DFT results

Within HSE06 on r²SCAN geometries, a Ga atom (bonded to 4 O at 1.83 to 1.90 Å) in amorphous Ga-Zn oxide (Ga:Zn = 5:1) (defect-free, quenched sample 5) (remark: such values missed their lab check; a learned potential made the glass; the sign means little, as η is near 1) is found to have a quadrupole coupling C_Q of ⁷¹Ga of -18.9 MHz.